Simulation summary

Task: estimate the DFT-PBEsol result for hexagonal YFrTe$_2$ in P6$_3$/mmc.
Answer: directionally averaged hole effective mass (harmonic mean) 0.404 m_e

Task: estimate the DFT-r2SCAN result for tetragonal Bi$_3$O$_4$Br in P4/mmm.
Answer: directionally averaged hole effective mass (harmonic mean) 3.062 m_e and median energy of optical excitations 6.313 eV